DFT results

r2SCAN+SOC gives a neutral Ga vacancy (site 2 of 2) in InGaP2 (Cm) (32-atom cell) a calculated width of the largest electronic gap close to E_F of 1.390 eV and a calculated energy gap between occupied and unoccupied states of 0.000 eV. Measurements on undoped Ga0.5In0.5P (alloy, F-43m) find a band gap of 1.98 eV.